We ran HSE06 on monoclinic InMgCuTe3 in Cc and found that its net magnetization is 0.00 μ_B/atom.